Calculated properties

crystal & symmetry & method & remark & result \\
\hline
MgSe & R3m & r2SCAN+rVV10 and r2SCAN & signs depend on the cell's orientation & piezoelectric modulus e15 -0.15 C/m2; piezoelectric modulus e22 0.07 C/m2; piezoelectric modulus e31 -0.18 C/m2; piezoelectric modulus e33 0.40 C/m2 \\
monoclinic BaTa2N4 & Cc & r2SCAN & signs depend on the cell's orientation & piezoelectric modulus e11 0.44 C/m2; piezoelectric modulus e12 -0.67 C/m2; piezoelectric modulus e13 -0.18 C/m2; piezoelectric modulus e15 -0.14 C/m2; piezoelectric modulus e24 -0.30 C/m2; piezoelectric modulus e26 -0.69 C/m2 \\
monoclinic BaCuFeF7 & Cc & r2SCAN+U and HSE06 & signs depend on the cell's orientation & piezoelectric modulus e31 0.06 C/m2; piezoelectric modulus e32 0.03 C/m2; piezoelectric modulus e33 -0.31 C/m2; piezoelectric modulus e35 0.02 C/m2 \\
AsOF3 & P1 & r2SCAN+rVV10 and r2SCAN & signs depend on the cell's orientation & piezoelectric modulus e31 0.19 C/m2; piezoelectric modulus e32 -0.05 C/m2; piezoelectric modulus e33 0.22 C/m2; piezoelectric modulus e34 0.01 C/m2; piezoelectric modulus e35 -0.02 C/m2; piezoelectric modulus e36 0.02 C/m2 \\
A-site-ordered spinel CuGaCr4S8 & - & r2SCAN and HSE06 & signs depend on the cell's orientation & piezoelectric modulus e14 -0.04 C/m2 \\
Cr4OF11 & P1 & r2SCAN+U and HSE06 & signs depend on the cell's orientation & piezoelectric modulus e31 -0.03 C/m2; piezoelectric modulus e32 -0.03 C/m2; piezoelectric modulus e33 -0.01 C/m2; piezoelectric modulus e34 0.00 C/m2; piezoelectric modulus e35 -0.01 C/m2; piezoelectric modulus e36 -0.01 C/m2 \\
triclinic MgFeV(P2O7)2 & P1 & r2SCAN+U and HSE06 & signs depend on the cell's orientation & piezoelectric modulus e11 -0.09 C/m2; piezoelectric modulus e12 -0.05 C/m2; piezoelectric modulus e13 0.04 C/m2; piezoelectric modulus e14 0.12 C/m2; piezoelectric modulus e15 -0.01 C/m2; piezoelectric modulus e16 -0.02 C/m2 \\
Gd3Lu5O12 & P1 & r2SCAN and HSE06 & signs depend on the cell's orientation & piezoelectric modulus e11 0.04 C/m2; piezoelectric modulus e12 0.03 C/m2; piezoelectric modulus e13 0.05 C/m2; piezoelectric modulus e14 0.00 C/m2; piezoelectric modulus e15 0.00 C/m2; piezoelectric modulus e16 0.01 C/m2 \\